DFT results

When the etch step (*NH)SiF3 + HF(g) + H2O(g) → *NH2 + H2O(g) + SiF4(g) (HF breaking the last Si-N back bond, with H2O as the proton's relay) on OH-terminated SiO2(101) (α-cristobalite, single silanols, 4.9 OH nm⁻²) (1.63 nm² cell) is calculated with r²SCAN+rVV10, the zero-point energy term ΔZPE in the reaction barrier from the adsorbed state is -0.05 eV, the ΔZPE (separated reactants → TS) is 0.14 eV, the zero-point energy correction to the co-adsorption energy of the two reactant molecules is 0.19 eV and the ZPVE term in ΔEr (sep. reactants → sep. products) is 0.09 eV.
We ran r²SCAN+rVV10 on the etch step (*Si)2(*SiH)SiCl + Cl2(g) → (*Si)2SiCl2 + *SiHCl (Cl2 breaking the Si-Si dimer bond) on Si(100)-(2×1), with one H on each dimer atom (1.18 nm² cell) and found that its difference in zero-point energy between the transition state and the adsorbed state (TS minus adsorbed) is -0.02 eV, its ΔZPE of the transition state relative to the separated reactants is 0.00 eV, its zero-point energy contribution to the adsorption energy prior to reaction is 0.02 eV and its difference in zero-point vibrational energy between the product and the separated reactants is 0.06 eV.
When the etch step *RuF + *F → RuF2(g) (the Ru is an adatom, and takes F from the terrace) on Ru(0001) with 4.0 F/nm² on the terrace (1.01 nm² cell) is calculated with r²SCAN+rVV10, the change in zero-point energy from initial state to transition state is -0.01 eV.
We ran r²SCAN+rVV10 on the reaction BH3(g) → BH2* + H* (dissociative adsorption) at the two atoms of one dimer (bare Ge and bare Ge) on otherwise H-terminated Si(001)-(2×1) (2.36 nm² cell) and found that its ZPE shift of the forward reaction barrier, from the adsorbed state is -0.04 eV, its ZPE(TS) − ZPE(separated reactants) is 0.05 eV, its ZPE contribution to the adsorption energy of the precursor state before reaction is 0.09 eV and its zero-point vibrational contribution to the energy of reaction, with the separated reactants as the zero of energy and the product as the final state is 0.07 eV.
We ran r²SCAN+rVV10 on the etch step *Hf + *OH + HF(g) → *Hf-F + H2O(g) (HF turning OH into H2O; once the site has reacted with 1 HF) on clean (001)-oriented slab of monoclinic HfO2 (1.06 nm² cell) (remark: the surface is metastable, as it has a lower form) and found that its difference in zero-point energy between the transition state and the adsorbed state (TS minus adsorbed) is -0.08 eV, its ΔZPE of the transition state relative to the separated reactants is 0.00 eV, its zero-point energy contribution to the adsorption energy prior to reaction is 0.08 eV and its zero-point correction to ΔEr, non-interacting reactants to non-interacting products is 0.00 eV.
When the reaction SiHCl3(g) → SiHCl2* + Cl* (dissociative adsorption) at the two atoms of one dimer (bare Ge and bare Ge) on otherwise Cl-terminated Ge(001)-(2×1) (2.56 nm² cell) is calculated with r²SCAN+rVV10, the ZPE shift of the forward reaction barrier, from the adsorbed state is -0.01 eV, the ZPE(TS) − ZPE(separated reactants) is 0.01 eV, the ZPE contribution to the adsorption energy of the precursor state before reaction is 0.02 eV and the zero-point vibrational contribution to the energy of reaction, with the separated reactants as the zero of energy and the product as the final state is 0.02 eV.
We ran r²SCAN+rVV10 on the reaction Ge2H6(g) → GeH3* + GeH3* (dissociative adsorption; GeH3 goes to the Si atom and GeH3 to the C atom) at the two atoms of one dimer (bare Si and bare C) on otherwise H-covered Si(001)-2×1 (2.36 nm² cell) and found that its ZPE shift of the forward reaction barrier, from the adsorbed state is -0.05 eV, its ZPE(TS) − ZPE(separated reactants) is -0.05 eV and its ZPE contribution to the adsorption energy of the precursor state before reaction is 0.00 eV.